Simulation summary

monoclinic LuY<sub>3</sub>O<sub>6</sub> in C2 (calculated at 600 K) was studied in DFT (r2SCAN), where its κ<sub>L</sub> ∥ a (within one 100 nm grain) equals 3.3 W/m·K, its lattice thermal conductivity κ<sub>L</sub> of an individual 100 nm crystallite along the b axis equals 3.1 W/m·K and its κ<sub>L</sub> along c in a single 100 nm grain equals 3.1 W/m·K.

rhombohedral ordered Ba<sub>0.5</sub>Ca<sub>0.5</sub>F in R-3m (calculated at 300 K) was studied in DFT (r2SCAN) (remark: metallic, and in good metals electrons carry most of the heat; the lattice part leaves out scattering by electrons, so may be too high), where its κ<sub>L</sub> ∥ a (within one 100 nm grain) equals 3.0 W/m·K, its lattice thermal conductivity κ<sub>L</sub> of an individual 100 nm crystallite along the b axis equals 3.0 W/m·K and its κ<sub>L</sub> along c in a single 100 nm grain equals 2.7 W/m·K.

Within DFT (r2SCAN), tetragonal V<sub>4</sub>Co<sub>5</sub>Sb<sub>5</sub> in I-4 (calculated at 600 K) is found to have a κ<sub>L</sub> ∥ a (within one 100 nm grain) of 3.5 W/m·K, a lattice thermal conductivity κ<sub>L</sub> of an individual 100 nm crystallite along the b axis of 3.5 W/m·K and a κ<sub>L</sub> along c in a single 100 nm grain of 4.1 W/m·K.

Within r2SCAN+U, orthorhombic SrMnO<sub>2</sub>I in Cmcm (calculated at 300 K) is found to have a κ<sub>L</sub> ∥ a (within one 100 nm grain) of 2.5 W/m·K, a lattice thermal conductivity κ<sub>L</sub> of an individual 100 nm crystallite along the b axis of 0.87 W/m·K and a κ<sub>L</sub> along c in a single 100 nm grain of 6.8 W/m·K.

Within DFT (r2SCAN), Rh(SO4)F in P-1 (at 600 K) is found to have a κ<sub>L</sub> ∥ a (within one 100 nm grain) of 2.2 W/m·K, a lattice thermal conductivity κ<sub>L</sub> of an individual 100 nm crystallite along the b axis of 2.8 W/m·K and a κ<sub>L</sub> along c in a single 100 nm grain of 2.3 W/m·K.

Mg4Sb2O9 in P-3c1 (at 300 K) was studied in DFT (r2SCAN), where its κ<sub>L</sub> ∥ a (within one 100 nm grain) equals 6.3 W/m·K, its lattice thermal conductivity κ<sub>L</sub> of an individual 100 nm crystallite along the b axis equals 6.3 W/m·K and its κ<sub>L</sub> along c in a single 100 nm grain equals 5.6 W/m·K.

Within DFT (r2SCAN), hexagonal AlMnGd3S7 in P63, no. 173 (for T = 600 K) is found to have a κ<sub>L</sub> ∥ a (within one 100 nm grain) of 0.74 W/m·K, a lattice thermal conductivity κ<sub>L</sub> of an individual 100 nm crystallite along the b axis of 0.74 W/m·K and a κ<sub>L</sub> along c in a single 100 nm grain of 1.0 W/m·K.

tetragonal TaVO<sub>4</sub> in I4<sub>1</sub>md (calculated at 300 K) was studied in r2SCAN+U, where its κ<sub>L</sub> ∥ a (within one 100 nm grain) equals 6.9 W/m·K, its lattice thermal conductivity κ<sub>L</sub> of an individual 100 nm crystallite along the b axis equals 6.9 W/m·K and its κ<sub>L</sub> along c in a single 100 nm grain equals 6.4 W/m·K.

CdGeO<sub>3</sub> perovskite (calculated at 600 K) was studied in DFT (r2SCAN), where its κ<sub>L</sub> ∥ a (within one 100 nm grain) equals 3.0 W/m·K, its lattice thermal conductivity κ<sub>L</sub> of an individual 100 nm crystallite along the b axis equals 3.1 W/m·K and its κ<sub>L</sub> along c in a single 100 nm grain equals 3.0 W/m·K.

Within r2SCAN+U, double perovskite Ca<sub>2</sub>FeTaO<sub>6</sub> (calculated at 300 K) is found to have a κ<sub>L</sub> ∥ a (within one 100 nm grain) of 3.9 W/m·K, a lattice thermal conductivity κ<sub>L</sub> of an individual 100 nm crystallite along the b axis of 3.6 W/m·K and a κ<sub>L</sub> along c in a single 100 nm grain of 3.8 W/m·K.

Within r2SCAN+rVV10, tetragonal CuAlGeTe<sub>4</sub> in I-4 (calculated at 600 K) is found to have a κ<sub>L</sub> ∥ a (within one 100 nm grain) of 1.8 W/m·K, a lattice thermal conductivity κ<sub>L</sub> of an individual 100 nm crystallite along the b axis of 1.8 W/m·K and a κ<sub>L</sub> along c in a single 100 nm grain of 1.6 W/m·K.

Within DFT (r2SCAN), monoclinic CdGeAsP in Cc (calculated at 600 K) is found to have a κ<sub>L</sub> ∥ a (within one 100 nm grain) of 1.9 W/m·K, a lattice thermal conductivity κ<sub>L</sub> of an individual 100 nm crystallite along the b axis of 1.8 W/m·K and a κ<sub>L</sub> along c in a single 100 nm grain of 1.9 W/m·K.